DFT results

We ran revTPSS on an isolated sheet of germanium diselenide (isotropic in-plane strain of +3.2%) and found that its electron affinity is 5.85 eV.